First-principles data

Task: estimate the r2SCAN+rVV10 with HSE06 band edges result for Te on Se's site in Ge4Se3S in P-1 (an ordered alloy, on the 2i site with 3 Ge neighbours at a mean 2.56 Å, with the pure elements as reservoirs) (remark: not checked against measurements).
Answer: formation energy with Fermi level in mid gap 0.56 eV and most stable charge with Fermi level in mid gap 0.00 e

Q: What does DD-r2SCAN give for the vacancy–yttrium complex (Va_O–Y_Al) in alpha-alumina in #167 (net spin 0 μB at charge +2 and 1 μB at charge +1, in a metastable form at charge +2) (remark: such values missed their lab check)?
A: The emission width at 0 K (electron capture at charge +2) is 0.74 eV and the emission width at 0 K (hole capture at charge +1) is 0.76 eV.

Task: estimate the RPBE//rev-vdW-DF2 result for SiH(CH3)3* dissociation into SiH(CH3)2* and CH3* on Mo(110) with 2.9 preadsorbed (CH3)3CN per nm² (1.75 nm² cell) (remark: only an estimate, as no saddle converged; the clean surface's cell may differ in width).
Answer: energy of the transition state less that on the clean surface, both relative to the gas 1.16 eV

Q: What does RPBE//rev-vdW-DF2 give for HI adsorbed on the (111) surface of Rh precovered with 2.5 Me-amd per nm² (1.57 nm² cell, Me-amd: N,N'-dimethylacetamidinate) (remark: the same calculation in rev-vdW-DF2 missed its lab check on clean surfaces)?
A: The adsorption energy (negative if bound) is 0.26 eV.

Q: What does r2SCAN molecular dynamics give for the recoil ejection of NH3 from the surface of initially bare β-Si3N4(10-10), then modified (added HF: 6.8 per nm²) (kick along the outward normal to the group NH3 as a whole, which has no covalent bonds to the surface and whose N lies 0.69 Å below the highest atom, 1.32 nm² cell at 0 K) (remark: not checked against measurements; may be off, as the trajectory didn't conserve energy well)?
A: The outward kinetic energy left to the NH3 once it has escaped (estimated after a recoil of 0.4899 eV) is 0.01 eV.

Task: estimate the HSE06 result for Ta on Hf's site next to Zr on Hf's site in HfO2 in Pca21 (charge 0, spin 1/2, about C1 symmetry, nucleus: O with 3 Hf at 2.03 to 2.14 Å, 3.47 Å from the atom with the most spin) (remark: the electron may be partly the host's own).
Answer: principal ¹⁷O hyperfine value (smallest in size) -5.02 MHz, principal ¹⁷O hyperfine value (middle in size) -5.05 MHz, principal ¹⁷O hyperfine value (largest in size) -7.81 MHz and core-polarization part of the isotropic ¹⁷O hyperfine coupling 0.49 MHz

Q: What does LAK on r2SCAN geometries give for bulk AlAs (F-43m) in which O substitutes for 6.25% of the As (N_O = 1.4×10²¹ cm⁻³) (periodic array of neutral dopants, at the undoped r2SCAN lattice, site symmetry 3m, no spin-orbit coupling) (remark: not checked against measurements)?
A: The magnetic moment per dopant is 1 μB, the magnetic moment on O is 0.07 μB and the magnetic moment on O's neighbors is 0.19 μB.

Task: estimate the HSE06+rVV10 on r2SCAN+rVV10 geometries result for one Sr atom on free-standing monolayer 1H-WS2 with O in place of one S of the upper face (where it lands from above, in a periodic sheet of 81 atoms) (remark: the spin state depends on the k-mesh).
Answer: highest filled level relative to the vacuum (on the atom's side) -3.60 eV and lowest empty level relative to the vacuum (on the atom's side) -3.34 eV